First-principles data

[DFT-HSE06] ScAl3C3 (P63/mmc, #194), V_C defect, Wyckoff position 4f (1/3, 2/3, 0.09) (remark: further charges may be stable): charge-state transition level (2+/+) referenced to the VBM = 0.74 eV, charge-state transition level (2+/+) under the CBM = 0.00 eV, charge-state transition level (+/0) referenced to the VBM = 0.74 eV, charge-state transition level (+/0) under the CBM = 0.00 eV
[DFT-HSE06] Ge, B_Ge defect: charge-state transition level (0/-) referenced to the VBM = 0.01 eV, charge-state transition level (0/-) under the CBM = 0.75 eV [measured: Ge (diamond, Fd-3m): defect level above the valence band = 0.0104 eV (for B, acceptor)]